compound  space group  case  method  remark  specific surface energy [J m⁻²]
LaPd2GaSi  P4/nmm  (112) surface plane  DFT (r2SCAN)  -  1.15
cubic RuO4  -  (210) surface plane  r2SCAN+rVV10  -  0.18
Mn2FeSn3  Cmmm  (010) surface plane  DFT (r2SCAN)  -  1.10
Li3YPt2  P-3m1  (01-12) surface plane  DFT (r2SCAN)  -  0.87
W24Mo7Sn  Fm-3m  (210) surface plane  DFT-PBEsol  -  3.67
Y3C2  P-3m1  (0001) surface plane  r2SCAN+rVV10  -  0.67
Cs2PdAs2  Cmcm  (130) surface  DFT (r2SCAN)  may be polar  0.33
1T-HfTe2  P-3m1  (0001) surface plane  r2SCAN+rVV10  -  0.17
V2C  P-3m1  (01-11) surface  r2SCAN+rVV10  -  2.95
CaFe4B4  P42/n  (210) surface  DFT (r2SCAN)  -  2.12
CsCl-type FeRh  -  (110) surface plane  DFT (r2SCAN)  -  2.10
V2Te2O9  Fdd2  (110) surface plane  DFT (r2SCAN)  -  0.44
stannite Cu2HgSiTe4  I-42m  (001) surface plane  DFT (r2SCAN)  may be polar  0.78
ZrCu2Al5  I4/mmm  (114) surface plane  DFT (r2SCAN)  -  1.16
BiNbO4  P-1  (10-1) surface plane  DFT (r2SCAN)  -  0.68
YZr4Ru5  R-3m  (10-14) surface plane  DFT (r2SCAN)  -  2.28
double perovskite Ba2NiWO6  -  (100) surface plane  r2SCAN+U+rVV10  -  1.49
θ-TaN  P-6m2  (20-21) surface  DFT (r2SCAN)  -  3.25
RuAsTe  P2_1/c  (11-1) surface plane  r2SCAN+rVV10  -  1.45
Ag2HgSiSe3S  Cm  (010) surface  DFT (r2SCAN)  -  0.32
ordered LiTa0.25Nb0.75O3  R3  (10-14) surface plane  r2SCAN+rVV10  -  1.12
Na3AsSe3  P213  (100) surface  DFT (r2SCAN)  -  0.28
LaMn2P2  I4/mmm  (001) surface plane  DFT (r2SCAN)  -  1.03
Mg4CdAl3Cr4S16  P2/m  (001) surface plane  DFT (r2SCAN)  -  0.56